DFT results

fluorite-type LuH2 (space group Fm-3m); RPBE + Boltzmann transport with electron-phonon scattering (remark: the same calculation in r2SCAN missed its lab check); phonon-limited resistivity at 295 K: 13.3 μΩ cm; electron mean free path at 295 K, as ρλ over the phonon-limited resistivity: 10.8 nm
the gas-phase reaction SiH2Cl2 + HF → SiH2FCl + HCl; ωB97M-V//PBE0-D3(BJ); reaction enthalpy at 298 K: -44.1 kJ/mol; Gibbs energy of reaction at 298 K and 1 bar: -46 kJ/mol; Gibbs energy of reaction at 500 K and 1 bar: -47 kJ/mol; Gibbs energy of reaction at 700 K and 1 bar: -48 kJ/mol
RhAl (space group Pm-3m), interstitial C; DFT-PBEsol (remark: not checked against measurements); formation energy relative to that of C's most stable site (extreme Rh-rich limit, where a native defect costs no energy): 0.62 eV; formation energy relative to that of C's most stable site (extreme Al-rich limit, where a native defect costs no energy): 1.04 eV; formation energy relative to that of C's most stable site (chemical potentials midway between their two extremes): 0.12 eV
gaseous NH, name: imidogen; ωB97M-V//ωB97X-D3(BJ) (remark: a ground state's spin is unsure); change in the cation's energy on relaxing from the neutral's geometry: -0.02 eV
amorphous SiO2, one NO molecule, at one cell's bottleneck, in a ring of 7 Si and 7 O atoms, centred 2.07 Å from the nearest atom of the undisturbed glass, closest contact N to O 2.58 Å, at the transition state; r2SCAN+rVV10 (remark: a learned potential made the glass; the search can miss sites where the gas takes an electron or reacts); harmonic wavenumber of the guest with the glass held still (highest mode): 1960 cm-1; harmonic wavenumber of the guest with the glass held still (2nd highest mode): 250 cm-1; harmonic wavenumber of the guest with the glass held still (3rd highest mode): 210 cm-1; harmonic wavenumber of the guest with the glass held still (4th highest mode): 170 cm-1; harmonic wavenumber of the guest with the glass held still (5th highest mode): 130 cm-1
short-circuited Pd(001)/KNbO3(001)/Pd(001) capacitor with a tetragonal P4mm film, 17 cation planes thick, ending in NbO2, fcc Pd strained to fit the film, abrupt single-domain model, planes counted from the interface that the polarization points away from; r2SCAN+rVV10 (remark: not checked against measurements); mean cation Bader charge in cation plane 13: 2.85 e; mean cation Bader charge in cation plane 14: 0.83 e; mean cation Bader charge in cation plane 15: 2.84 e; mean cation Bader charge in cation plane 16: 0.83 e; mean cation Bader charge in cation plane 17: 2.53 e
amorphous In-Ga-Zn-O (In:Ga:Zn = 2:1:1), In atom (bonded to 4 O; to 5 O without the defect; 2.58 Å from the defect) at an O vacancy (charge 0; the missing O was bonded to 3 In and 1 Zn; nearest metals In at 1.8 Å, In at 2.0 Å, Zn at 2.1 Å, In at 2.6 Å and Ga at 3.3 Å); HSE06 on r2SCAN geometries (remark: such values missed their lab check, which had only other elements; a learned potential made the glass); quadrupole coupling C_Q of ¹¹⁵In: -215 MHz
isolated neutral Ca–Ba atom pair, lowest-lying state found, classical elastic scattering, repulsive part of the interaction, Ba initially at rest, vs. Ca lab kinetic energy; scalar-relativistic r2SCAN (remark: not checked against measurements); nuclear stopping cross section (at 129 eV): 230 eV Å²; nuclear stopping cross section (at 388 eV): 404 eV Å²
[Ni(OH)2(H2O)4]+ in water, oct., spin mult. 2; ωB97M-V/SMD//B3LYP-D4 with 12 explicit outer waters; mean total intrinsic atomic orbital charge on the outer waters: 0.27 e
silicon (Si), In on a lattice site paired with Ga on a lattice site, energetically preferred configuration in each charge state; hybrid DFT (HSE06) (remark: the pair may not be bound); change in formation energy at a hydrostatic volume change of -1.5% (charge -2, Fermi level at the valence band top): 133 meV; change in formation energy at a hydrostatic volume change of +1.5% (charge -2, Fermi level at the valence band top): -134 meV
CHCC(a) → CH(a) + C2(a) at the Al-terminated RuAl(100) surface; harmonic transition-state theory on rev-vdW-DF2 (remark: this method missed its lab check on barriers); log10 of the forward rate constant in s⁻¹ (200 °C): -6.5; log10 of the forward rate constant in s⁻¹ (300 °C): -3.1; log10 of the forward rate constant in s⁻¹ (400 °C): -0.6; log10 of the backward rate constant in s⁻¹ (300 °C, per site at unit coverages): 3.5
interstitial Ga in amorphous WN, seeded in the largest open-volume sites and relaxed, site-averaged; DFT (r2SCAN) (remark: this method missed its lab check; a learned potential made the glass; some hops end in hardly any well; the glass settled further at some sites; a lower path may be missing; other atoms move most in some hops; single hops understate the barrier to diffusion); barrier of the easiest single hop: 1.90 eV; solution energy at the easiest hop's saddle (against bulk Ga): 2.64 eV
RuSi (space group Pm-3m), (111) surface, outer planes as cut: Ru/Si/Ru/Si at depths of 0.0/0.8/1.7/2.5 Å; rev-vdW-DF2 (remark: not checked against measurements); surface energy (at mid-range chemical potentials): 2.4 J/m2; surface energy (Si-poor limit): 2.3 J/m2; surface energy (Si-rich limit): 2.6 J/m2
R3m-phase InGaZnO4 doped on the In site at Sn/(Sn + In) = 25 at.% (3.1×10²¹ Sn atoms/cm³), crystal with separate Ga and Zn layers, neutral dopants in a periodic supercell, undoped r2SCAN lattice parameters, without SOC; LAK on r2SCAN geometries (remark: the same calculation in HSE06 missed its lab check); calculated change in the band gap on doping (between the host-like band edges): -0.278 eV
zinc oxide (ZnO), S-for-O substitution paired with a F-for-O substitution, in the q = +1 charge state; DFT (r2SCAN); Bader charge of Zn (one atom 3.6 Å from the defect's centre): 1.28 e; Bader charge of O (one atom 3.9 Å from the defect's centre): -1.28 e; Bader charge of O (mean over 2 atoms 4.2 Å from the defect's centre): -1.27 e; Bader charge of O (one atom 4.5 Å from the defect's centre): -1.27 e; Bader charge of O (one atom 4.6 Å from the defect's centre): -1.27 e
O interstitial in amorphous InGaZnO4, O_a–O_b peroxo species when q = 0, r(O_a–Zn) = 1.94 Å, r(O_a–In) = 2.19 Å, r(O_b–In) = 2.16, 2.20, 2.30 Å; DFT (r2SCAN) (remark: a learned potential made the glass; not checked against measurements, and a related check on crystals missed; one site in one model); transition level above valence band (0/-2): 0.84 eV
the reaction Mo((CH3)3CNH)((CH3)3CN)(NH3)* → Mo((CH3)3CN)2(NH3)* + H* on Mo/N-terminated β-Mo2N(001); rev-vdW-DF2 (remark: the program warned about an electronic state; the barrier may be too low, as DFT didn't follow the whole path); N-H distance in the transition state (breaking bond): 1.42 Å; magnitude of the transition state's imaginary frequency (rigid slab): 1329 cm-1; net Bader charge on the adsorbate in the transition state: -0.59 e; zero-point correction to the forward barrier: -0.18 eV
cubic strontium titanate (space group Pm-3m, no. 221), As interstitial; DD-RSH-CAM (remark: a lower state may be missing; this method missed its lab check); transition level above valence band (+3/-1): 3.69 eV; transition level below conduction band (+3/-1): 0.58 eV
In-Ga-O in the amorphous phase (In:Ga at. ratio 1:5), In atom (neighbours O at 2.13, 2.13, 2.18, 2.20, 2.21 and 2.64 Å; nearest metal Ga at 3.04 Å), quenched sample no. 2, free of defects; HSE06 ΔSCF on r2SCAN geometries (remark: not checked against measurements; a learned potential made the glass); core-level In 3d binding-energy shift (relative to its element's mean in the defect-free film): 0.39 eV
bixbyite In2O3 (space group Ia-3), Cu on In's site, S6-symmetric In site, neutral, 2 unpaired electrons, 1e20 defects/cm³; HSE06 (partly with r2SCAN force constants) + T-matrix and Boltzmann transport (remark: the same calculation in r2SCAN missed its lab check; leaves out scattering by the defect's spin or reorientation); lattice thermal conductivity at 300 K (free paths limited by boundaries to 20 nm): 3.66 W/(m K); lattice thermal conductivity at 300 K (free paths limited by boundaries to 100 nm): 6.00 W/(m K); lattice thermal conductivity at 300 K (free paths limited by boundaries to 1000 nm): 9.95 W/(m K)
cyclo[CH2CH2CH2CHCH] adsorbed on Si-terminated NbSi2(10-12); rev-vdW-DF2 (remark: this method missed its lab check on binding energies); harmonic free energy of adsorption at 10 Pa (200 °C): 0.25 eV; harmonic free energy of adsorption at 10 Pa (300 °C): 0.53 eV; harmonic free energy of adsorption at 10 Pa (400 °C): 0.80 eV
RuO4 adsorbed on hydroxylated anatase TiO2(001), with 4.7 terminal OH per nm², coverage 0.78 per nm², intact; r2SCAN+rVV10 (remark: the real surface's reconstruction is left out); deformation energy of the surface: 0.02 eV; deformation energy of the adsorbate: 0.01 eV; interaction energy of the deformed adsorbate and surface: -0.58 eV; nonlocal dispersion term of the adsorption energy: -0.27 eV; zero-point energy change on adsorption: 0.02 eV; highest harmonic wavenumber of the adsorbate: 988 cm-1
pseudomorphic Mo film on Ir(100); DFT-PBEsol (remark: the same calculation in r2SCAN+rVV10 missed its lab check on wetting); energy per atom to add monolayer 1 from the unstrained bulk metal (negative if it wets): -0.04 eV; energy per atom to add monolayer 2 from the unstrained bulk metal: 0.05 eV; energy per atom to add monolayer 3 from the unstrained bulk metal: 0.45 eV; change in surface energy from the first monolayer, against the bulk metal: -0.09 J/m²; binding energy per atom of the first monolayer against free atoms (positive if bound): 7.16 eV; energy per atom to bury the first monolayer under the substrate's top layer: -0.82 eV
NH2NH(ads) → NH2(ads) + NH(ads) on Rh(211); rev-vdW-DF2; N-N distance in the transition state (breaking bond): 2.06 Å; magnitude of the transition state's imaginary frequency (rigid slab): 329 cm-1; net Bader charge on the adsorbate in the transition state: -0.46 e; zero-point correction to the forward barrier: -0.13 eV
Ga dangling bond (backed by three As) with added H near the interface of Al2O3 on In0.5Ga0.5As(110), 0.8 Å into In0.5Ga0.5As from interface 2, bottom In0.5Ga0.5As (110) face / Al2O3; HISS (remark: one site in one model; a lower structure may be missing; not checked against measurements); binding energy (positive if bound) relative to a free H atom (charge 0 before and after): 3.13 eV; binding energy (positive if bound) relative to a free H atom (Fermi level at the VBM of In0.5Ga0.5As): 1.69 eV; binding energy (positive if bound) relative to a free H atom (Fermi level at mid-gap of In0.5Ga0.5As): 2.11 eV; binding energy (positive if bound) relative to a free H atom (Fermi level at the CBM of In0.5Ga0.5As): 2.53 eV
H-covered Si(001)-2×1, strained by −1.5% in its plane, reaction C (second layer) + Si (top layer) → C (top layer) + Si (second layer) (direct exchange between the top two layers; the two bonded atoms swap places directly, with no adatom or vacancy to help), 2.29 nm² slab cell; transition-state theory on HSE06-D3(BJ)//r2SCAN+rVV10 (remark: not checked against measurements; a spin crossing wasn't calculated; a structure isn't fully relaxed; its electronic state is in doubt); log10 of the rate constant of crossing the barrier in s⁻¹ (400 °C): -9.7; log10 of the rate constant of crossing the barrier in s⁻¹ (600 °C): -4.3; log10 of the rate constant of crossing the barrier in s⁻¹ (800 °C): -0.9; log10 of the rate constant of crossing the barrier in s⁻¹ (1000 °C): 1.4
Hf0.5Zr0.5O2:La (Pca2₁, 6.25% cation-site substitution, 1.56% of O sites vacant for charge balance), cell and ions relaxed to zero stress, single Hf15Zr15La2O63 SQS cell; hybrid DFT (HSE06) (remark: not checked against measurements); Hill bulk modulus: 197 GPa; Hill shear modulus: 100 GPa
pseudomorphic Pt on Au(110); r2SCAN+rVV10 (remark: this method missed its lab check on wetting); energy per atom to add monolayer 1 from the unstrained bulk metal (negative if it wets): 0.73 eV; change in surface energy from the first monolayer, against the bulk metal: 0.98 J/m²; binding energy per atom of the first monolayer against free atoms (positive if bound): 5.38 eV; energy per atom to bury the first monolayer under the substrate's top layer: -0.41 eV
CF2 adsorbed on the clean Co(0001) surface, coverage 1.19 per nm², reacted: split into CF (on Co) and F (on Co), 1 C-F bond opened; r2SCAN+rVV10 (remark: this method missed its lab check; other products may be lower); reactive adsorption energy from the gas (negative if exothermic): -3.82 eV
the aqueous reaction H2O2 + GaCl2(NH2)(H2O) → GaCl2(ONH2)(H2O) + H2O, undissociated molecules at 1 mol/L in pure water, no explicit solvent; ωB97M-V/C-PCM//B3LYP-D4 (remark: checked against only a few measurements); Gibbs energy of reaction at 25 °C: -82.0 kJ/mol
Si0.5Ge0.5(100)(2×1) with one Cl per dimer atom, etch step (*Si)GeCl3 → *SiCl + GeCl2(g) (GeCl2 leaving; once the site has reacted with 2 Cl2), Ge site with initial d(Ge–Cl) = 2.17, 2.17, 2.17 Å and d(Ge–Si) = 2.52 Å, 1.22 nm² supercell; HSE06-D3(BJ)//r2SCAN+rVV10 (remark: not checked against measurements; includes the strain of a crowded layer; one random arrangement of the alloy); reaction energy (to the separated products, at the best site found): -0.12 eV; reaction energy (to the adsorbed products, before desorption): -0.55 eV
Bi on Pd's site in amorphous Pd78Cu6Si16, mean over sites; PBEsol on r2SCAN geometries (remark: not checked against measurements; a learned potential made the glass); substitution energy (against bulk Bi and bulk Pd): 0.42 eV